Simulation summary

MnSe (R-3m, No. 166), V_Mn^{×}, 28 atoms/cell
functional: DFT (PBE)
mean outward NN displacement Δr around the defect: 0.102 Å
displacement d_max of the most displaced host atom: 0.115 Å

Ta5NbN3 (Cm, No. 8), Nb_Ta^{×} (site 3 of 3), 27 atoms/cell
functional: r2SCAN meta-GGA
mean outward NN displacement Δr around the defect: 0.013 Å
displacement d_max of the most displaced host atom: 0.015 Å

ordered Sc0.5Al0.25Ga0.25N (P4/mmm, No. 123), Al_Sc^{×}, 32 atoms/cell
functional: DFT (PBE)
mean outward NN displacement Δr around the defect: -0.084 Å
displacement d_max of the most displaced host atom: 0.144 Å

TaNbO5 (Immm, No. 71), V_O^{×} (site 1 of 5), 42 atoms/cell
functional: DFT (PBE)
mean outward NN displacement Δr around the defect: 0.109 Å
displacement d_max of the most displaced host atom: 0.259 Å